Relaxed structures from a DFT study of CO adsorbed on bare IrO2(110)

They can include metastable forms and reference structures, such as a clean host or a free molecule. Learned potentials proposed many of the starting structures, and made any amorphous part.

A slab (CIr36O73), relaxed in r2SCAN+rVV10 with the first 36 atoms held:
110
Lattice="11.395 0 0 -4.3741 10.5221 0 0 0 26" pbc="T T F"
O 0 0 5
O 8.767 1.754 5
O 6.139 3.507 5
O 3.51 5.261 5
O 0.882 7.015 5
O -1.746 8.768 5
O 2.398 0.747 6.21
Ir 4.383 0.877 6.21
Ir 10.081 0.877 6.21
O 6.369 1.006 6.21
O -0.23 2.501 6.21
Ir 1.755 2.631 6.21
Ir 7.453 2.631 6.21
O 3.741 2.76 6.21
O 8.537 4.255 6.21
Ir -0.873 4.384 6.21
Ir 4.824 4.384 6.21
O 1.113 4.513 6.21
O 5.908 6.008 6.21
Ir 2.196 6.138 6.21
Ir 7.894 6.138 6.21
O -1.516 6.267 6.21
O 3.28 7.762 6.21
Ir -0.432 7.891 6.21
Ir 5.266 7.891 6.21
O 7.251 8.021 6.21
O 0.652 9.516 6.21
Ir -3.06 9.645 6.21
Ir 2.638 9.645 6.21
O 4.623 9.774 6.21
O 0 0 7.419
O 8.767 1.754 7.419
O 6.139 3.507 7.419
O 3.51 5.261 7.419
O 0.882 7.015 7.419
O -1.746 8.768 7.419
O 4.269 0.703 8.127
O 1.615 2.427 8.122
O -1.009 4.181 8.124
O 7.76 5.93 8.122
O 5.148 7.719 8.127
O 2.501 9.441 8.127
O 6.744 1.556 9.291
Ir 3.026 1.696 9.335
O 4.112 3.32 9.281
Ir 0.4 3.448 9.341
O 1.485 5.073 9.279
Ir 9.169 5.2 9.341
O -1.142 6.827 9.279
Ir 6.543 6.952 9.335
O 7.626 8.579 9.281
Ir 3.901 8.714 9.348
O 4.986 10.332 9.291
Ir 1.293 10.454 9.348
O 1.943 0.069 9.438
Ir 8.725 1.691 9.371
O -0.685 1.822 9.445
Ir 6.097 3.442 9.371
O 8.084 3.574 9.446
Ir 3.47 5.2 9.368
O 5.457 5.328 9.438
Ir 0.842 6.954 9.367
O 2.828 7.083 9.427
Ir -1.786 8.708 9.368
O 0.198 8.838 9.427
Ir 6.977 10.459 9.371
O 4.431 0.959 10.546
O 5.323 7.967 10.546
O 1.812 2.717 10.555
O -0.809 4.481 10.561
O 7.953 6.223 10.555
O 2.617 9.614 10.589
O 8.678 1.621 11.324
O 6.049 3.373 11.322
O 3.419 5.122 11.32
O 0.788 6.874 11.321
O -1.839 8.631 11.32
O 6.932 10.387 11.322
Ir 4.28 0.736 12.44
Ir 5.175 7.742 12.44
O 2.301 0.608 12.517
O -0.325 2.364 12.527
Ir 1.656 2.486 12.459
O 8.446 4.115 12.527
Ir -0.97 4.239 12.467
O 5.817 5.866 12.517
Ir 7.799 5.99 12.459
O 3.204 7.595 12.498
O 0.527 9.381 12.498
Ir 9.99 0.736 12.553
O 6.258 0.887 12.577
Ir 7.358 2.492 12.553
O 3.643 2.616 12.592
Ir 4.728 4.239 12.553
O 1.016 4.37 12.598
Ir 2.1 5.99 12.551
O -1.611 6.123 12.598
Ir -0.531 7.746 12.551
O 7.156 7.876 12.592
Ir -3.157 9.501 12.553
Ir 2.543 9.503 12.627
O 4.556 9.626 12.577
O 8.674 1.615 13.717
O 6.064 3.393 13.715
O 3.422 5.133 13.715
O 0.806 6.901 13.714
O -1.83 8.638 13.715
O 6.944 10.41 13.715
C 2.497 9.438 14.477
O 2.473 9.405 15.615

A slab (CIr36O73), relaxed in rev-vdW-DF2 with the first 36 atoms held:
110
Lattice="11.4679 0 0 -4.4021 10.5894 0 0 0 26.1664" pbc="T T F"
O 0 0 5.032
O 8.823 1.765 5.032
O 6.178 3.529 5.032
O 3.533 5.295 5.032
O 0.888 7.06 5.032
O -1.757 8.824 5.032
O 2.413 0.752 6.25
Ir 4.411 0.883 6.25
Ir 10.146 0.883 6.25
O 6.41 1.012 6.25
O -0.232 2.517 6.25
Ir 1.766 2.648 6.25
Ir 7.501 2.648 6.25
O 3.765 2.778 6.25
O 8.592 4.282 6.25
Ir -0.879 4.412 6.25
Ir 4.855 4.412 6.25
O 1.12 4.542 6.25
O 5.946 6.046 6.25
Ir 2.21 6.177 6.25
Ir 7.944 6.177 6.25
O -1.526 6.307 6.25
O 3.301 7.812 6.25
Ir -0.435 7.941 6.25
Ir 5.3 7.941 6.25
O 7.297 8.072 6.25
O 0.656 9.577 6.25
Ir -3.08 9.707 6.25
Ir 2.655 9.707 6.25
O 4.653 9.837 6.25
O 0 0 7.467
O 8.823 1.765 7.467
O 6.178 3.529 7.467
O 3.533 5.295 7.467
O 0.888 7.06 7.467
O -1.757 8.824 7.467
O 4.264 0.652 8.194
O 1.603 2.409 8.188
O -1.037 4.174 8.19
O 7.786 5.935 8.188
O 5.143 7.717 8.194
O 2.492 9.464 8.196
O 6.775 1.549 9.338
O 4.128 3.324 9.326
O 1.484 5.089 9.325
O -1.16 6.853 9.325
O 7.663 8.617 9.327
O 5.008 10.381 9.338
Ir 3.033 1.689 9.402
Ir 8.769 1.685 9.434
Ir 6.125 3.448 9.433
Ir 0.391 3.453 9.407
Ir 3.481 5.216 9.43
Ir 9.217 5.216 9.407
Ir 0.836 6.982 9.43
Ir 6.573 6.979 9.402
Ir -1.81 8.746 9.43
Ir 3.916 8.751 9.416
Ir 1.288 10.505 9.416
Ir 7.01 10.509 9.433
O 1.943 0.051 9.522
O -0.701 1.816 9.528
O 8.124 3.579 9.528
O 5.48 5.343 9.522
O 2.834 7.109 9.51
O 0.187 8.876 9.509
O 4.455 0.964 10.617
O 1.817 2.727 10.626
O -0.821 4.498 10.632
O 7.999 6.254 10.626
O 5.358 8.014 10.617
O 2.627 9.666 10.667
O 8.716 1.604 11.401
O 6.07 3.369 11.4
O 3.424 5.126 11.397
O 0.774 6.889 11.397
O -1.871 8.659 11.397
O 6.959 10.428 11.4
Ir 4.283 0.71 12.533
Ir 5.189 7.757 12.532
O 2.297 0.586 12.628
Ir 10.032 0.709 12.639
O -0.346 2.352 12.639
Ir 1.643 2.47 12.555
Ir 7.384 2.476 12.639
O 8.483 4.113 12.639
Ir -0.998 4.233 12.563
Ir 4.737 4.234 12.64
O 5.837 5.876 12.628
Ir 2.092 5.996 12.635
Ir 7.828 5.996 12.555
O 3.209 7.612 12.595
Ir -0.557 7.763 12.635
O 0.507 9.415 12.595
Ir -3.199 9.529 12.64
O 6.272 0.859 12.675
O 3.641 2.597 12.697
O 0.998 4.363 12.701
O -1.645 6.126 12.701
O 7.178 7.889 12.697
Ir 2.538 9.532 12.712
O 4.563 9.651 12.675
O 8.706 1.59 13.81
O 6.08 3.381 13.809
O 3.422 5.134 13.807
O 0.791 6.914 13.806
O -1.863 8.66 13.807
O 6.966 10.442 13.809
C 2.488 9.46 14.574
O 2.463 9.426 15.719

A slab (CIr36O73), relaxed in vdW-DF2 with the first 36 atoms held:
110
Lattice="11.7722 0 0 -4.5189 10.8703 0 0 0 26.8606" pbc="T T F"
O 0 0 5.165
O 9.057 1.812 5.165
O 6.342 3.623 5.165
O 3.626 5.435 5.165
O 0.911 7.247 5.165
O -1.804 9.058 5.165
O 2.477 0.772 6.416
Ir 4.528 0.906 6.416
Ir 10.415 0.906 6.416
O 6.58 1.039 6.416
O -0.238 2.584 6.416
Ir 1.813 2.718 6.416
Ir 7.7 2.718 6.416
O 3.865 2.851 6.416
O 8.82 4.396 6.416
Ir -0.902 4.529 6.416
Ir 4.984 4.529 6.416
O 1.15 4.662 6.416
O 6.104 6.207 6.416
Ir 2.269 6.341 6.416
Ir 8.155 6.341 6.416
O -1.566 6.474 6.416
O 3.389 8.019 6.416
Ir -0.446 8.152 6.416
Ir 5.44 8.152 6.416
O 7.491 8.287 6.416
O 0.674 9.831 6.416
Ir -3.161 9.964 6.416
Ir 2.725 9.964 6.416
O 4.776 10.098 6.416
O 0 0 7.665
O 9.057 1.812 7.665
O 6.342 3.623 7.665
O 3.626 5.435 7.665
O 0.911 7.247 7.665
O -1.804 9.058 7.665
O 4.404 0.709 8.418
O 1.673 2.512 8.412
O -1.038 4.325 8.414
O 8.019 6.133 8.412
O 5.306 7.962 8.418
O 2.584 9.754 8.422
O 6.966 1.606 9.611
O 4.248 3.427 9.6
O 1.533 5.239 9.599
O -1.181 7.05 9.599
O 7.876 8.861 9.6
O 5.151 10.672 9.611
Ir 9.014 1.747 9.689
Ir 3.126 1.75 9.661
Ir 0.413 3.562 9.666
Ir 6.299 3.557 9.689
Ir 3.585 5.372 9.685
Ir 9.473 5.372 9.666
Ir 0.87 7.184 9.686
Ir 6.758 7.182 9.661
Ir -1.846 8.996 9.685
Ir 4.03 9.004 9.678
Ir 1.336 10.801 9.678
Ir 7.209 10.806 9.689
O 2.007 0.071 9.761
O -0.707 1.883 9.766
O 8.352 3.693 9.766
O 5.637 5.504 9.761
O 2.921 7.317 9.752
O 0.205 9.13 9.752
O 4.569 0.981 10.914
O 1.86 2.792 10.922
O -0.848 4.611 10.928
O 8.206 6.413 10.922
O 5.494 8.219 10.914
O 2.702 9.93 10.961
O 8.973 1.686 11.711
O 6.256 3.497 11.71
O 3.539 5.298 11.707
O 0.82 7.109 11.708
O -1.897 8.925 11.707
O 7.17 10.743 11.71
Ir 4.423 0.771 12.884
Ir 1.715 2.578 12.909
Ir -0.997 4.387 12.917
Ir 8.064 6.197 12.909
Ir 5.356 8.003 12.884
O 2.385 0.643 12.994
Ir 10.326 0.768 12.991
O 6.464 0.926 13.025
O -0.328 2.455 13.004
Ir 7.607 2.583 12.991
O 8.735 4.263 13.004
Ir 4.89 4.387 12.993
O 6.02 6.072 12.994
Ir 2.176 6.196 12.988
O 3.324 7.852 12.963
Ir -0.544 8.011 12.988
O 0.544 9.707 12.963
Ir -3.256 9.823 12.993
O 4.715 9.948 13.025
O 3.766 2.707 13.052
O 1.052 4.521 13.057
O -1.66 6.33 13.057
O 7.396 8.14 13.052
Ir 2.633 9.827 13.064
O 8.961 1.668 14.185
O 6.266 3.508 14.183
O 3.538 5.306 14.183
O 0.84 7.139 14.182
O -1.889 8.928 14.183
O 7.176 10.756 14.183
C 2.598 9.775 14.965
O 2.582 9.751 16.109

A slab (CIr36O73), relaxed in RPBE with the first 36 atoms held:
110
Lattice="11.5876 0 0 -4.448 10.6999 0 0 0 26.4394" pbc="T T F"
O 0 0 5.085
O 8.915 1.784 5.085
O 6.243 3.566 5.085
O 3.569 5.35 5.085
O 0.897 7.134 5.085
O -1.776 8.916 5.085
O 2.438 0.76 6.315
Ir 4.457 0.892 6.315
Ir 10.251 0.892 6.315
O 6.477 1.023 6.315
O -0.234 2.543 6.315
Ir 1.785 2.675 6.315
Ir 7.579 2.675 6.315
O 3.804 2.807 6.315
O 8.681 4.327 6.315
Ir -0.888 4.458 6.315
Ir 4.905 4.458 6.315
O 1.132 4.589 6.315
O 6.008 6.109 6.315
Ir 2.233 6.242 6.315
Ir 8.027 6.242 6.315
O -1.542 6.373 6.315
O 3.335 7.893 6.315
Ir -0.439 8.024 6.315
Ir 5.355 8.024 6.315
O 7.373 8.157 6.315
O 0.663 9.677 6.315
Ir -3.112 9.808 6.315
Ir 2.683 9.808 6.315
O 4.701 9.939 6.315
O 0 0 7.544
O 8.915 1.784 7.544
O 6.243 3.566 7.544
O 3.569 5.35 7.544
O 0.897 7.134 7.544
O -1.776 8.916 7.544
O 4.352 0.724 8.281
O 1.661 2.492 8.274
O -1.008 4.278 8.277
O 7.906 6.056 8.274
O 5.24 7.863 8.281
O 2.555 9.617 8.286
O 6.868 1.595 9.477
Ir 3.086 1.736 9.505
Ir 8.882 1.734 9.541
O 4.191 3.389 9.467
Ir 0.416 3.52 9.511
Ir 6.21 3.515 9.54
O 1.52 5.172 9.465
Ir 3.538 5.302 9.537
Ir 9.333 5.301 9.511
O -1.153 6.955 9.465
Ir 0.865 7.085 9.538
Ir 6.661 7.083 9.505
O 7.763 8.738 9.467
Ir -1.807 8.868 9.537
Ir 3.974 8.877 9.525
O 5.08 10.52 9.477
Ir 1.326 10.644 9.525
Ir 7.105 10.65 9.54
O 1.984 0.083 9.594
O -0.688 1.865 9.6
O 8.229 3.648 9.6
O 5.557 5.43 9.594
O 2.883 7.215 9.587
O 0.211 8.998 9.587
O 4.498 0.967 10.741
O 1.834 2.752 10.746
O 8.08 6.317 10.746
O 5.409 8.091 10.741
O -0.829 4.546 10.753
O 2.664 9.781 10.791
O 8.853 1.69 11.536
O 6.178 3.471 11.535
O 3.504 5.247 11.533
O 0.827 7.028 11.535
O -1.845 8.816 11.533
O 7.077 10.603 11.535
Ir 4.378 0.787 12.677
Ir 1.711 2.566 12.697
Ir -0.961 4.349 12.706
Ir 7.956 6.131 12.697
Ir 5.289 7.911 12.677
O 2.372 0.664 12.799
Ir 10.186 0.789 12.793
O 6.382 0.941 12.837
O -0.3 2.45 12.807
Ir 7.509 2.575 12.793
O 8.62 4.23 12.807
Ir 4.834 4.35 12.794
O 5.946 6.012 12.799
Ir 2.161 6.128 12.792
O 3.293 7.761 12.787
Ir -0.516 7.914 12.792
O 0.558 9.586 12.787
Ir -3.184 9.7 12.794
O 4.662 9.821 12.836
O 3.727 2.691 12.851
O 1.054 4.475 12.856
O -1.618 6.258 12.856
O 7.297 8.041 12.851
Ir 2.612 9.703 12.887
O 8.848 1.682 13.969
O 6.19 3.486 13.968
O 3.499 5.246 13.968
O 0.837 7.043 13.967
O -1.844 8.811 13.968
O 7.086 10.621 13.968
C 2.591 9.668 14.749
O 2.583 9.653 15.901
